Calculations on a sheet of BN [Fmm2] (2 layers) with rev-vdW-DF2 yield a hole effective mass (harmonic mean over directions) of 0.675 m₀.

With MACE-MPA-0 (machine-learned potential), we obtain for ZnSnO3 [C2/m] a modulus of rigidity (Hill average) of 46.15 GPa and an E_VRH of 122.8 GPa.

Calculations on a (100) slab of Ba4In2S5Te2 [P4/mbm] (4.2 Å film) with DFT (PBE) yield an electron affinity χ of 2.9 eV.

Calculations on Ba substituting for Sr (site 2 of 2) in Sr3Ca2O5 [C2/m] (1 in 9) with DFT-LDA (remark: doubtful) yield a substitution energy E_sub of 1.0 eV.